DFT results

bare non-crystalline InGaZnO4, C atom (bonded to 3 H and N; one of 4 alike) of intact adsorbed SiMe2(NMe2)2, coverage 0.86 per nm² by HSE06 ΔSCF on r2SCAN+rVV10 geometries (remark: not checked against measurements; one small patch, and a learned potential made the glass) => C 1s core-electron binding energy shift (ΔCEBE) from C with 3 H and one N as bonded neighbors in an isolated Me2Si(NMe2)2 molecule 1.01 eV
amorphous SiO2 slab with 4.1 Si-bound CH3 groups per nm² of surface, etch step (*O)2Si(CH3)2 + HF(g) + H2O(g) → (*O)2SiF(CH3) + CH4(g) + H2O(g) (HF replacing CH3, with H2O as the proton's relay), at the Si that starts bonded to O at 1.64, O at 1.65, C at 1.84 and C at 1.85 Å, whose 1.85 Å bond breaks, 1.45 nm² cell by transition-state theory on HSE06-D3(BJ)//r2SCAN+rVV10 (remark: r2SCAN+rVV10 missed its lab check on barriers; may include the release of crowding strain; one patch of a glass that a learned potential made; one site of one small amorphous model) => base-10 logarithm of the first-order rate constant in s⁻¹ for reaction of the adsorbed reactant at 25 °C -25.3, base-10 logarithm of the first-order rate constant in s⁻¹ for reaction of the adsorbed reactant at 250 °C -10.0, base-10 logarithm of the first-order rate constant in s⁻¹ for reaction of the adsorbed reactant at 600 °C -1.9